Computed values

Formula; Case; Functional; Remark; Result
amorphous Si3N4 with 4.3×10¹⁴ cm⁻² NH2 and 4.3×10¹⁴ cm⁻² NH; "reaction APTES → SiC9H23NO3* (in which the surface's N-Si bond parts; APTES = (3-aminopropyl)triethoxysilane), slab cell with a surface area of 1.16 nm²"; ωB97M-V//r2SCAN+rVV10; "r2SCAN+rVV10 missed its lab check on barriers; crowded by its periodic images; its edge-sharing tetrahedra may be unusually reactive; one patch of a glass that a learned potential made; the slab has a lower form"; activation barrier (from the adsorbed state) 1.52 eV
amorphous SiO2 with 4.1 × 10¹⁴ OH groups/cm²; reaction O-H* + SiHCl3 → O-SiCl3* + H2 (first ligand exchange), lateral cell size 1.45 nm²; RPBE//r2SCAN+rVV10; "r2SCAN+rVV10 missed its lab check on barriers; one patch of a glass that a learned potential made"; "activation barrier (from the adsorbed state) 1.18 eV; transition-state energy (relative to the separated reactants) 1.42 eV; reverse barrier (from the adsorbed products) 1.90 eV; overall barrier (largest rise from any state to a later one, desorption included) 1.42 eV"
H-covered Si(001)-2×1; reaction SiHCl(g) + H* → SiH2Cl* (insertion in a surface bond) at a surface Ge atom next to Ge, 2.36 nm² cell; HSE06-D3(BJ)//r2SCAN+rVV10; "not checked against measurements; a lower path may exist"; "activation barrier (from the adsorbed state) 0.23 eV; transition-state energy (relative to the separated reactants) -0.80 eV; reverse barrier 1.95 eV"
clean Si(001)-(2×1) under −3.0% biaxial strain; reaction SiH4(g) → SiH3* + H* (dissociative adsorption) at the two atoms of one dimer (bare Si and bare Si), lateral cell area of 2.22 nm²; r2SCAN+rVV10; this method missed its lab check on barriers; "activation barrier (from the adsorbed state) 0.30 eV; transition-state energy (relative to the separated reactants) -0.12 eV; reverse barrier 2.09 eV"
otherwise H-covered Ge(001)-2×1; reaction H2Se(g) → SeH* + H* (dissociative adsorption) at the two atoms of one dimer (bare Ge and bare Ge), 2.56 nm² cell; r2SCAN+rVV10; this method missed its lab check on barriers; "activation barrier (from the adsorbed state) 0.09 eV; transition-state energy (relative to the separated reactants) -0.64 eV; reverse barrier 1.45 eV"
W (110), bare; "reaction Hthd → C11H19O2* + H* (in which further bonds part too; Hthd = 2,2,6,6-tetramethyl-3,5-heptanedione (enol)), slab cell with a surface area of 1.48 nm²"; optB88-vdW//r2SCAN+rVV10; r2SCAN+rVV10 missed its lab check on barriers; "activation barrier (from the adsorbed state) 0.64 eV; transition-state energy (relative to the separated reactants) -2.00 eV"
amorphous Al2O3 with 7.2 OH per nm²; reaction O-H* + SiMe2(nOct)(NMe2) → O-SiMe2(nOct)* + HNMe2 (SiMe2(nOct)(NMe2) = (dimethylamino)dimethyl(octyl)silane), 2.22 nm² cell; HSE06-D3(BJ)//r2SCAN+rVV10; "r2SCAN+rVV10 missed its lab check on barriers; a lower path may exist; crowded by its periodic images; one patch of a glass that a learned potential made; the slab has a lower form"; activation barrier (from the adsorbed state) 1.17 eV